Simulation summary

Al(CH3O)–I bond-breaking step Al(CH3O)I* → Al(CH3O)* + I* on Al-terminated D023-ZrAl3(110); rev-vdW-DF2; dTS(Al-I), breaking bond: 3.48 Å; magnitude of the imaginary frequency at the transition state in the rigid-slab approximation: 44 cm^-1; net Bader charge of the adsorbate at the transition state: -1.17 e; ΔZPE‡ (forward): -0.02 eV